PdS2 in C2/c (temperature: 600, bands: hse06, doping: 19) was studied in Boltzmann transport at a constant relaxation time (r2SCAN's bands fitted to HSE06's, with spin-orbit coupling), where its thermopower at 600 K for 10¹⁹ cm⁻³ hole doping within the constant scattering time approximation equals 524 μV/K, its transport effective mass at a hole density of 10¹⁹ cm⁻³ and 600 K equals 0.73 m_e, its p-type complexity factor N_v*K* at 600 K and p = 10¹⁹ cm⁻³ equals 8.1, its peak thermoelectric power factor (PF) for holes at 600 K with a constant relaxation time of 10 fs equals 85.2 μW/(cm K²), its p-type PF_max (best axis, 600 K, τ = 10 fs) equals 120.0 μW/(cm K²) and its p-type power factor anisotropy at 600 K (best-axis peak over worst-axis value at the same doping) equals 3.2.